First-principles data

With PBEsol, we obtain for zincospiroffite (Zn₂Te₃O₈) (remark: doubtful) an electron effective mass of 1.10 electron masses.

With r2SCAN, we obtain for Hg2BrI (space group I4mm) (+1% biaxial strain in the (110) plane) an electron effective mass of 0.31 electron masses.

Calculations on ZrO2 (space group P42/nmc) with PBE yield an electron effective mass of 0.79 electron masses.

With PBE, we obtain for Si2GeN4 (space group P21/m) (+1.2% shear strain between [100] and [010]) an electron effective mass of 0.42 electron masses.